Simulation summary

Crystal & Space group & Case & Theory & Remark & Result \\
\hline
solution-phase Si-Si bond oxidation of SiH(SiH$_{3}$)F-SiH$_{3}$ (Si cluster model, oxidizer: H$_{2}$O$_{2}$, solvent: water) & - & 3 further explicit waters, etchant at 1 mol/L, multistep oxidation & r2SCAN-D4/SMD//B3LYP-D4 & this method missed its lab check; the change with temperature is unreliable & log10(k$_{Eyring}$/s⁻¹) per bond at 80 °C with 1 mol/L etchant 5.8 \\
the gas-phase dissociative electron attachment e⁻ + SiF(OEt) → SiF⁻ + OEt & - & - & B2GP-PLYP-D3(BJ)//ωB97X-D3(BJ) & not checked against measurements; a structure keeps a stray imaginary mode & thermochemical threshold E$_{th}$(0 K) 4.19 eV \\
oxygen vacancy with 2 incorporated hydrogen atoms near the interface of amorphous Al$_{2}$O$_{3}$ on amorphous In$_{3}$GaZn$_{2}$O$_{8}$ & - & 6.7 Å into the amorphous In3GaZn2O8 from interface 2 & HSE06 & one site in one model; the defect moves or rebonds away from this site; a lower structure may be missing; the passivant doesn't stay bonded at the defect; not checked against measurements & E$_{bind}$(2 H) referenced to free atoms, positive for binding, q = +2 for both initial and final states 4.81 eV \\
reaction Mo(N(CH3)2)(NH3)* → Mo(N(CH3)2)* + NH3* on Mo/N-terminated β-Mo2N(001) & - & - & harmonic transition-state theory on optB88-vdW//rev-vdW-DF2 & the same calculation in rev-vdW-DF2 missed its lab check on barriers & log10 k$_{f}$(200 °C) in s⁻¹ 5.7; log10 k$_{f}$(300 °C) in s⁻¹ 7.0; log10 k$_{f}$(400 °C) in s⁻¹ 7.8 \\
a free-standing (001) film of 6 cation layers cut from polar orthorhombic (Pca21) Hf0.5Zr0.5O2 & - & polar axis c, Hf and Zr in alternate planes, with 3 H2O taken up on each face per 26 Å² cell, faces named by its polarization as cut & one-shot HSE06 on r2SCAN+rVV10 orbitals and geometries & not checked against measurements; the film left that phase as it relaxed, and what it became depends on the search; some molecules are loosely bound and turn easily; sensitive to the arrangement of H; the k-mesh can miss a band edge & IE (positive polar face) 6.99 eV; ionization energy of the negative polar surface 6.70 eV; electron affinity (EA) on the face with positive polarisation charge 0.91 eV; electron affinity of the negative polar surface 0.61 eV; computed band gap (counting any surface states) 6.09 eV \\
Ir(111) under a methylated silica monolayer that faces it with 2 metal-bound oxygens and 2 hydroxyl groups per Si8O12 cell & - & a model of a low-k dielectric & RPA & not checked against measurements; an idealized interface; sensitive to the k-points & energy gained as the hydroxylated monolayer bonds to the metal and releases H2 (positive if favorable) 0.038 J/m² \\
gas-phase dissociation MoCl2(OEt) → MoCl(OEt) + Cl & - & - & B2GP-PLYP-D3(BJ)//ωB97X-D3(BJ) & not checked against measurements & BDE(0 K) 4.27 eV \\
Co & P63/mmc & free-standing 1.06 nm thick (10-10) film, 10 atomic layers, both faces Co-terminated and cut 0.71 Å above the next layer & PBEsol & - & relaxed d_1,2 (top layer = 1) 0.612 Å; relaxed d_2,3 (top layer = 1) 1.435 Å; relaxed d_3,4 (top layer = 1) 0.695 Å \\
EtSH adsorbed on bare α-Al2O3(0001) & - & coverage 0.73 per nm², intact & RPA@PBEsol//r2SCAN+rVV10 & - & binding energy to the surface (negative if bound) -1.19 eV \\
OH-functionalized amorphous SiO$_{2}$ at 4.1 OH/nm² & - & etch step (*O)SiF3 + HBr(g) → *OH + SiBrF3(g) (HBr breaking the last Si-O back bond; once the site has reacted with 2 HF), at the Si that starts bonded to F at 1.56, F at 1.57, F at 1.57 and O at 1.60 Å, whose 1.60 Å bond breaks, 1.45 nm² cell & r2SCAN+rVV10 & one patch of a glass that a learned potential made; one site of one small amorphous model; the surface is metastable, as it has a lower form & pre-reaction highest occupied energy level of the slab with respect to vacuum -8.19 eV; position of the slab's lowest empty level prior to reaction, with the vacuum level set to zero -1.76 eV; difference in outward supercell dipole between the transition state and the starting surface (TS minus surface) -0.40 e Å \\
BN (boron nitride) & #216 & Si-H pair (Si$_{\mathrm{B}}$–H$_{\mathrm{i}}$), in its lowest form at each charge & HSE06 & the pair may not be bound; not checked against measurements & formation energy change ΔE$_{form}$ at the VBM for defect charge +2 and a -1.5% hydrostatic change in cell volume 440 meV; formation energy change ΔE$_{form}$ at the VBM for defect charge +2 and a +1.5% hydrostatic change in cell volume -431 meV; change in defect formation energy at -2% biaxial strain in the (001) plane, most favorable orientation, charge state +2, Fermi level at the VBM 1056 meV; change in defect formation energy at +2% biaxial strain in the (001) plane, most favorable orientation, charge state +2, Fermi level at the VBM -583 meV; E$_{form}$(ε = -1%) − E$_{form}$(ε = 0), uniaxial σ ∥ [110], q = +2, E$_{F}$ = E$_{V}$, lowest-energy orientation 271 meV; E$_{form}$(ε = +1%) − E$_{form}$(ε = 0), uniaxial σ ∥ [110], q = +2, E$_{F}$ = E$_{V}$, lowest-energy orientation -222 meV \\
Al(CH$_{3}$)F* on Mo(321) & - & - & rev-vdW-DF2 & - & net Bader charge of the adsorbate 0.02 e; adsorbate-induced work function change, one adsorbate per 1.11 nm² 0.17 eV; highest-frequency harmonic mode of the adsorbate 2988 1/cm \\
normal O site near the interface of an amorphous HfO$_{2}$ film on amorphous In$_{3}$GaZn$_{2}$O$_{8}$ & - & 0.4 Å into the amorphous HfO2 from interface 1, total charge +1, reaction: O-H → H on another O, sought towards the channel's middle & HSE06 & one path at one site in one model; the start is hardly a minimum; not checked against measurements & activation energy of the forward reaction 0.00 eV; reaction energy -0.36 eV \\
In–O bond cleavage in In(OH)$_{2}$(H$_{2}$O)-OIn(OH)$_{2}$(H$_{2}$O) (a cluster model of In$_{2}$O$_{3}$) by HF in aqueous solution & - & 3 further explicit waters, etchant at 1 mol/L, a path on which the metal first binds the new group & r2SCAN-D4/SMD//B3LYP-D4 & this method missed its lab check; the change with temperature is unreliable; the metal has fewer neighbors than in many solids, so may react far more easily than its film; the metal may hold too few waters; ωB97M-V's barriers on metals are below measured ones; forms with a further bridge, which can be much lower, were left out & log10(k$_{Eyring}$/s⁻¹) per bond at 80 °C with 1 mol/L etchant 4.2 \\
H-covered Si(001)-2×1, strained by −3.0% in its plane & - & reaction H* + H* → H2(g) (recombinative desorption) at the two atoms of one dimer (Si-H and Si-H), 2.22 nm² cell & transition-state theory on ωB97M-V//r2SCAN+rVV10 with a CCSD(T) cluster correction & r2SCAN+rVV10 missed its lab check on barriers & log10(k/s⁻¹) at 400 °C -8.1; log10(k/s⁻¹) at 600 °C -3.2; log10(k/s⁻¹) at 800 °C -0.1; log10(k/s⁻¹) at 1000 °C 2.1 \\
Ru(0001), with a quarter layer of O in hcp hollows (2×2) & - & C atom (in C5CrO5; bonded to O and Cr, and to 3 Ru of the surface; one of 2 alike) of reacted Cr(CO)6 (split into C5CrO5 (on Ru) and CO (on Ru)), coverage 0.99 per nm² & r2SCAN+rVV10 & other products may be lower & bond distance R(C–O) 1.23 Å; bond distance R(C–Cr) 1.91 Å; closest C–Ru contact distance to the surface 2.25 Å; length of the longest bond from carbon to surface ruthenium 2.32 Å; height along the surface normal, measured from the adsorbate-free slab's topmost heavy atom 0.6 Å \\
a-TiO$_{2}$ with an OH site density of 4.1 sites/nm² & - & reaction Ru(tmm)(CO)3 → Ru(tmm)(CO)2* + CO (Ru(tmm)(CO)3 = tricarbonyl(trimethylenemethane)ruthenium) at a full inhibitor layer of butanethiol (bound by BuSH + OH* → C4H9S* + H2O; 2.7 per nm²), 1.46 nm² cell & HSE06-D3(BJ)//r2SCAN+rVV10 & not checked against measurements; one patch of a glass that a learned potential made & transition-state energy relative to the separated reactants 1.24 eV; activation barrier from the adsorbed state 2.07 eV; ΔE$_{TS}$, inhibited minus uninhibited surface, each at its best site 0.44 eV; energy change of reaction from isolated reactants to adsorbed products 0.94 eV; net reaction energy with reactants and products at infinite separation 0.95 eV \\
fcc Cu Σ3(112)[1-10] symmetrical tilt grain boundary with Al solute & - & substituting on the most open Cu site, one solute atom per 0.63 nm² & r2SCAN & this method missed its lab check & solute binding energy relative to a substitutional site in bulk Cu, negative if bound -0.09 eV \\
gaseous Mo(Me-amd) & - & name: (N,N'-dimethylacetamidinato)molybdenum & ωB97M-V//ωB97X-D3(BJ) & - & weight of Mo-centered 5s orbitals in the vertical-ionization hole orbital 44 %; weight of Mo-centered 4d orbitals in the vertical-ionization hole orbital 30 %; weight of N-centered 2p orbitals in the vertical-ionization hole orbital 9 %; ionized-orbital character not attributable to occupied free-atom shells (vertical ionization) 11 %; RMS radius of the vertically ionized orbital 1.9 Å \\
cuprostibite (dicopper antimonide) & - & - & HSE06 & not checked against measurements & resistivity–mean free path product for transport along a, constant-λ approximation 10.7 ×10⁻¹⁶ Ω m²; (ρ₀λ)_c, constant mean free path 15.0 ×10⁻¹⁶ Ω m²; direction-averaged ρ₀λ product (constant mean free path approximation) 11.8 ×10⁻¹⁶ Ω m² \\
fluorine incorporated in place of oxygen in the amorphous InGaZnO$_{4}$ network & - & at an O site originally bonded to Ga at 1.86 Å, Ga at 1.90 Å, Zn at 2.06 Å, In at 2.29 Å & r2SCAN & a learned potential made the glass; not checked against measurements; one site in one model; the ion has left its site, so it's more like an interstitial near a neutral vacancy & charge-state transition level (+/-) under the CBM -0.83 eV \\
ligand-exchange equilibrium [Zr(OH)$_{4}$(H$_{2}$O)$_{2}$] + C$_{2}$H$_{8}$O$_{7}$P$_{2}$ ⇌ [Zr(C$_{2}$H$_{5}$O$_{7}$P$_{2}$)(OH)(H$_{2}$O)$_{4}$] + H$_{2}$O in water & - & ligand, in any protonation state: 1-hydroxyethane-1,1-diphosphonate & ωB97M-V/SMD//B3LYP-D4 with 12 explicit outer waters & not checked against measurements, and ωB97M-V/SMD's mean absolute error on binding constants is 1.8 log units & log_10 K (25 °C) 17.2; ΔG°_rxn(25 °C) -98.2 kJ/mol \\
gaseous AlCl & - & - & PBE0-D3(BJ) & - & dipole moment (magnitude) 1.59 D; HOMO energy -7.03 eV; computed HOMO/LUMO gap, ΔE(H-L) 5.34 eV; zero-point energy (ZPE) 2.8 kJ/mol; absolute entropy at 298 K and standard pressure 228 J/(mol K) \\
In_Se point defect in suspended monolayer 2H-WSe$_{2}$ & - & - & HSE06 & not checked against measurements & ΔH$_{f}$ for q = 0 with solid In and solid Se as reservoirs 3.29 eV \\
gas-phase dissociation GeCl3(OPh)⁻ → GeCl2(OPh) + Cl⁻ & - & - & ωB97M-V//ωB97X-D3(BJ) & not checked against measurements & dissociation energy at 0 K 2.08 eV \\
CoSi$_{2}$ (cobalt disilicide) & #225 & fluorite-type structure, in tension along [111], other stresses relaxed & r2SCAN & this method missed its lab check; the structure may change to another form before the highest stress; a finer k-mesh gives an earlier, lower first peak; in r2SCAN an instability sets in before the peak & ideal tensile strength σ$_{ideal}$ at the first Cauchy stress maximum 38.6 GPa; theoretical strength as a fraction of the modulus of elasticity E 0.145 \\
perovskite SrTiO3 with 4 Ca for Sr in 8 formula units & - & one quasi-random cell, (001) film clamped to the lattice of SrVO3, space group Pm & LDA & not checked against measurements; for one orientation of the dopants & computed band gap 2.17 eV \\
scission of surface-bound CHOH into surface-bound CH and OH on Ir(211) & - & - & r2SCAN+rVV10//rev-vdW-DF2 & the same calculation in rev-vdW-DF2 missed its lab check & transition-state energy relative to the adsorbed reactant 0.82 eV \\
6-atom Co nucleus on a Ti(0001) substrate & - & lowest form found, unreacted with the surface & r2SCAN+rVV10 & this method missed its lab check; a larger cell may hold a lower, longer shape; the slab's magnetism may be an artefact; its magnetic state differs between methods & −E$_{form}$ per atom of the adsorbed cluster, relative to isolated adatoms (positive = stable) 0.37 eV; detachment energy of one atom to an isolated adatom 0.66 eV; cohesive energy per atom of the adsorbed cluster, including its bonding to the surface, vs. free atoms (positive = bound) 4.53 eV; fragmentation energy into adsorbed clusters of 4 and 2 atoms 0.51 eV; fragmentation energy into adsorbed clusters of 3 and 3 atoms 0.56 eV \\
Y-doped wurtzite Al$_{0.75}$Sc$_{0.25}$N with Y on 16.7% of cation sites & - & (0001) film at 0% biaxial strain, one quasi-random Al28Sc12Y8N48 cell & r2SCAN & not checked against measurements & √(C$_{33}$^D/ρ) 8.05 km/s \\
tin atom replacing aluminum at the Σ3 [1-10](112) symmetric tilt grain boundary in RuAl of CsCl type & - & one solute atom per 0.87 nm² & PBEsol & not checked against measurements & Rice-Wang strengthening energy per solute atom (positive = strengthening, negative = embrittling), solute in its most stable site on either fracture surface -1.35 eV \\
gas-phase dissociative electron attachment e⁻ + InMe2(CH2SiMe3) → InMe2 + CH2SiMe3⁻ & - & - & B2GP-PLYP-D3(BJ)//ωB97X-D3(BJ) & not checked against measurements & thermochemical threshold E$_{th}$(0 K) 1.99 eV \\